Computed values

Y2ZnSnO6 (space group #12) by DFT (LDA) => volume 11.8 Å³ per atom
Y3In3Se2S4 (space group #1) by PBE0 => theoretical smallest direct gap 2.186 eV
CeCo3B2 (space group #191) by DFT (r2SCAN) => lattice constant a 5.021 Å, lattice constant c 2.977 Å, density 8.651 g/cm³, mean distance to the nearest neighbour 2.214 Å, shortest distance from B to its first shell of neighbours 2.078 Å, longest distance from B to its first shell of neighbours 2.078 Å; vs expt.: a = 5.057 Å (298 K)
Nb2CoCu (space group #139), +3% uniaxial strain along [110], other dimensions held by SG4 => density of states within about 0.2 eV of the Fermi level 0.966 states/eV per atom
Sr2InBi5 (space group #65), +4.5% shear strain between [100] and [010] by hybrid DFT (HSE06) (remark: doubtful) => energy relative to the unstrained cell 6.036 meV/atom
Fr3KBr4 (space group #65) by DFT (r2SCAN) => electron effective mass 0.36 electron masses
LiAgVF6 (space group P312) by DFT (PBEsol) => volume 12.0 Å³ per atom
RuGaCl6 (space group R-3), -3% biaxial strain in the (0001) plane by hybrid DFT (HSE06) => lattice constant a 5.842 Å, lattice constant c 16.38 Å, density 3.947 g/cm³, mean distance to the nearest neighbour 2.361 Å, shortest distance from Ga to its first shell of neighbours 2.382 Å, longest distance from Ga to its first shell of neighbours 2.382 Å